First-principles data

[SevenNet-l3i5+D3(BJ) (machine-learned potential)] BSeCl (space group Amm2): maximum zone-centre phonon frequency ω_max of the modelled cell = 1008 cm^-1
[DFT (r2SCAN)] RbVCl₃ (space group P6₃/mmc, hexagonal) (remark: not the ground state; doubtful: the run may have ended in a false, metastable or unconverged electronic or spin state): maximum zone-centre phonon frequency ω_max of the modelled cell = 307.0 cm^-1, maximum atom-resolved spin moment = 1.964 μB; vs experimental value: ordered moment = 2.3 μB (for V, extrapolated to 0 K)